r2SCAN+DMFT at 600 K with a fixed double counting gives FePd3Al4 (Im-3m) (double counting: fixed, bands: r2scan, kelvin: 600) a smaller of the magnetic-ion shares of the valence and conduction band edge states in DMFT, taken as 0 when no gap exists or a wide band sets it of 0.00 %.

r2SCAN+DMFT at 600 K with a fixed double counting predicts that MgFe$_2$Ni$_3$Sb$_3$ (Imm2) (double counting: fixed, bands: r2scan, kelvin: 600) has a smaller of the magnetic-ion shares of the valence and conduction band edge states in DMFT, taken as 0 when no gap exists or a wide band sets it of 0.00 % and an average long-lived magnetic moment of the Fe atoms from DMFT of 2.69 μ_B.